First-principles data

- Ge (Fd3̄m), under a constant hydrostatic tension of 2 GPa, in shear on (111) along [11-2], other stresses relaxed, stress and strain counted from the hydrostatic state: HSE06 on r2SCAN geometries (remark: not checked against measurements; a rough estimate, from a coarse k-mesh) theoretical strength in shear τ_th (estimated at the strain of the r²SCAN stress peak) 6.35 GPa